DFT results

the gas-phase dissociative ionization e⁻ + ZrHF → ZrH + F⁺ + 2 e⁻ / ωB97M-V//ωB97X-D3(BJ) (remark: not checked against measurements; a ground state's spin is unsure) / thermochemical threshold E_th(0 K): 24.23 eV
gas-phase dissociative ionization e⁻ + MoO2Cl2(NMe3) → MoO2Cl2 + NMe3⁺ + 2 e⁻ / r2SCAN-D4//ωB97X-D3(BJ) (remark: not checked against measurements) / thermochemical threshold E_th(0 K): 8.32 eV
an interstitial O2 molecule in amorphous In-Ga-Zn oxide (In:Ga:Zn = 2:1:1), at a site beside a void where it rests at charge 0 as a triplet O2 molecule, with O bonded to no metal, and O bonded to no metal, Fermi level at the conduction band minimum, against O2 gas / HSE (remark: a learned potential made the glass; not checked against measurements, and a related check on crystals missed; without dispersion; one site in one model) / E_form, charge state 0: 0.11 eV / E_form, charge state -1: -0.06 eV / E_form, charge state -2: 0.22 eV
splitting of a free SnCl3I molecule into neutral SnCl3 and I fragments / B2GP-PLYP-D3(BJ)//ωB97X-D3(BJ) (remark: not checked against measurements) / BDE(0 K): 2.45 eV
(111) superlattice composed of the perovskites SrTiO3 and LaScO3, 1 and 1 cation planes in turn, stress-free, space group Pc, pseudocubic axes a ≤ b ≤ c, single domain at 0 K and fixed strain / r2SCAN+rVV10 with PBEsol's Born charges and ε∞ (remark: this method missed its lab check; the cell is polar, so this may be a frozen ferroelectric's response; omits the quantum motion that keeps real SrTiO3 non-polar) / dielectric constant κ normal to the layers, averaged over the field range ±1 MV/cm: 42.9 / polarization induced by 1 MV/cm (normal to the layers, in the stiffer sense): 3.70 μC/cm² / energy density stored at 1 MV/cm (normal to the layers, in the stiffer sense): 1.84 J/cm³ / polarization induced by 1 MV/cm (normal to the layers, in the softer sense): 3.72 μC/cm² / energy density stored at 1 MV/cm (normal to the layers, in the softer sense): 1.86 J/cm³
a-InGaZnO4 at a low density of 5.53 g/cm³, O atom (bonded to 2 In and 1 Zn; 2.86 Å from the defect) at an O vacancy (charge +2; the missing O was bonded to 3 In and 1 Ga; nearest metals Ga at 2.1 Å, In at 2.4 Å, In at 2.4 Å, In at 2.6 Å and In at 3.1 Å) / r²SCAN (remark: such values missed their lab check; a learned potential made the glass) / ¹⁷O C_Q: 6.56 MHz / asymmetry η_Q of the quadrupole coupling tensor: 0.34
Sc-doped layered hexagonal AlN (33.3% of cation sites, layers held flat), wz (0001) in-plane lattice, ε_∥ = +1%, 1 SQS, Al32Sc16N48 / r2SCAN+rVV10 (remark: not checked against measurements) / ΔE relative to the wurtzite film: 166.8 meV per formula unit
B in a subsurface interstitial site of stepped Mo(321), B coverage of 1.8 atoms/nm², most favorable site 2.15 to 4.3 Å beneath the surface / rev-vdW-DF2 / lowest of the three vibrational frequencies of B (host atoms fixed): 563 cm-1 / second lowest of the three B normal-mode frequencies in a rigid host: 566 cm-1 / B vibrational frequency (highest of three modes, frozen lattice): 902 cm-1
V_N in a stack of (010) m-HfO2 between (001) TiN electrodes, site in the electrode's interface layer (interface 1), CN(Ti) = 5, 9.4×10¹³ cm⁻² / r²SCAN (remark: one site in one model) / shortest distance across the vacancy, Ti-Ti: 3.02 Å
β-silicon nitride, substitutional tin on the silicon site, total magnetic moment 0 μB for q = 0 and 1 μB for q = -1 / HISS (remark: one charge is never the lowest (negative U)) / mass-weighted displacement ΔQ between charge states 0 and -1: 4.45 amu^½ Å / peak atomic displacement for the 0/-1 charge-state pair: 0.34 Å
gas-phase dissociation PtMe3(OH)⁻ (in loosely held pieces) → PtMe3 + OH⁻ / ωB97M-V//ωB97X-D3(BJ) (remark: not checked against measurements) / dissociation energy D_0: 3.22 eV
clean α-Al2O3(0001), N atom (bonded to 2 C and Zr) of intact adsorbed ZrCp(NMe2)3, 0.73 nm⁻² coverage / r2SCAN on r2SCAN+rVV10 geometries (remark: partly dissociated, with a bond stretched by over 18%; at best metastable, as a reacted form is lower) / ground-state partial charge on N from Bader analysis: -1.24 e / Q_Bader of N (final state, incl. core-hole charge): -1.19 e / gain in QTAIM electron population of the adsorbate due to the core hole (exaggerates the charge transfer): 0.18
wurtzite ZnO (P63mc), In on Zn's site, with the pure elements as reservoirs / HSE (remark: not checked against measurements) / defect formation energy at mid-gap: -0.30 eV / thermodynamically stable charge state at E_F = E_VBM + E_g/2: 1 e / defect formation energy ΔH_D,q (q = +1, E_F = E_V): -1.57 eV
amorphous indium-gallium oxide (3:1 In:Ga), Ga atom (neighbours O at 1.79, 1.82 and 1.83 Å; H at 1.67 Å; nearest metal Ga at 3.06 Å; 1.67 Å from the defect) at an O vacancy holding one H (charge -1; as H on metal; the missing O was bonded to 2 In and 2 Ga; nearest metals Ga at 2.0 Å, In at 2.2 Å, In at 2.4 Å, Ga at 2.5 Å and Ga at 3.3 Å) / r²SCAN (remark: such values missed their lab check; a learned potential made the glass; it may ionize in a larger cell; metals trap two of the electrons, and in HSE06 such forms are almost never as stable as charge +1; includes a lasting rearrangement of the glass; the sign means little, as η is near 1) / ⁷¹Ga quadrupolar coupling constant C_Q: -17.2 MHz / asymmetry η_Q of the quadrupole coupling tensor: 1
otherwise H-covered Si(001)-2×1, band of the antisymmetric stretch of H bonded to B and Si (mixed with the symmetric stretch of H bonded to B and Si; one mode per cell) at the reacting site after the step B2H6(g) → BH3* + BH3(g) (at the two atoms of one dimer (bare Si and bare Si)), 2.4 nm² cell / r2SCAN+rVV10 (remark: the product may have lower forms) / fraction of the band's vibrational character from the assigned motion: 55 %
2-atom Ta cluster on TiN(111) capped by 1 ML O occupying the N sites of the following layer, lowest-energy structure found, unreacted with the surface / GGA-PBEsol (remark: the same calculation in r2SCAN+rVV10 missed its lab check; rests on an intact structure that is metastable against reacting with the surface; an idealized termination) / energy gain per atom on clustering of isolated adatoms (positive if clustering is favorable): -1.15 eV / E_detach (one atom to an isolated adatom): -2.29 eV / formation energy per atom relative to the bulk metal: 3.30 eV / cluster binding energy per atom with respect to atoms in vacuum (> 0 if bound): 5.63 eV
substitutional Cl on one S site with an adjacent S vacancy on the opposite side of free-standing monolayer 2H-WS2 / rev-vdW-DF2 (remark: not checked against measurements) / E_f(q=0), references Cl2 gas and α-S: 3.91 eV
gas-phase ion-pair formation e⁻ + SiBr(NMe2)3 → SiBr(NMe2)2⁺ + NMe2⁻ + e⁻ / PBE0-D3(BJ)//ωB97X-D3(BJ) (remark: not checked against measurements) / thermochemical threshold E_th(0 K): 9.40 eV
amorphous TiO2 with 4.1 OH per nm², reaction O-H* + MoCl5 → O-MoCl4* + HCl at a full inhibitor layer of acetylacetone (enol) (bound by Hacac + OH* → C5H7O2* + H2O; 2.0 per nm²), less one molecule per cell,, 1.46 nm² cell / r2SCAN+rVV10 (remark: one patch of a glass that a learned potential made) / Bader charge on the reacting Mo atom in the transition state: 2.24 e / Bader charge on the reacting Cl atom in the transition state: -0.42 e
adsorbed CoCl2 on Co/Si-terminated CoSi(100) / RPBE//rev-vdW-DF2 (remark: the same calculation in rev-vdW-DF2 missed its lab check) / E_ad (negative = bound): -2.61 eV / formation energy w.r.t. Co(s) + HCl(g) + H2(g): -1.68 eV
borophosphosilicate glass with three B and two P to 14 Si (modelled as Si28B6P4O75), reaction B-O + HCl → B-Cl + H-O of one molecule with one B-O bond, at one 1.38 Å bond picked as typical, with the attacked B bonded to 3 O, and the leaving O to 1 B and 1 P at an angle of 142° to the bond, before the molecule comes / r2SCAN+rVV10 (remark: the glass is a bond-switching model) / q_Bader(attacked B): 2.43 e / net Bader charge on the departing O: -1.59 e
gas-phase ion-pair formation e⁻ + Ge(CH2tBu)Cl3 → Ge(CH2tBu)Cl2⁺ + Cl⁻ + e⁻ / r2SCAN-D4//ωB97X-D3(BJ) (remark: not checked against measurements) / thermochemical threshold E_th(0 K): 7.63 eV
aqueous cleavage of the Si-O bond of Si(OH)3-OAl(OH)3⁻ (a cluster model of a silicate of Al) by F⁻, microsolvated by 3 extra waters, 1 mol/L etchant, associative route / PBE0-D3(BJ)/SMD//B3LYP-D4 (remark: this method missed its lab check; continuum solvation is poor at so high a charge; includes the metal's uptake of water; the metal may hold too few waters; forms with a further bridge, which can be much lower, were left out) / ΔG of the reactant complex vs. separated reactants (25 °C): 13.2 kJ/mol / first transition-state free energy referenced to the reactants at infinite separation (silicon–fluorine bond formation, 25 °C): 66.1 kJ/mol / Gibbs free energy of the intermediate (adduct) relative to the separated reactants at 25 °C: 62.8 kJ/mol / G(TS2) − ΣG(isolated reactants) for Si–O bond breaking with 2 H transfers at 25 °C: 97.7 kJ/mol / product-complex free energy at 25 °C, referenced to the free reactants: 51.4 kJ/mol
FSG (SiOF) with 7 at.% F (modeled as Si36F8O68), reaction Si-F + HF → Si-F + HF of one molecule with one Si-F bond, for one reaction site picked to give a low-energy product, where F bonded to 1 Si is displaced from Si bonded to 1 F and 3 O, breaking a 1.59 Å bond / rev-vdW-DF2 on r2SCAN+rVV10 geometries (remark: barely checked against measurements; the glass is a bond-switching model; probably about 0.2 eV too low, to judge by coupled cluster on molecules) / transition-state energy relative to the gas-phase molecule and pristine glass: 1.16 eV / energy barrier relative to the most stable pre-reaction complex at the bond: 1.49 eV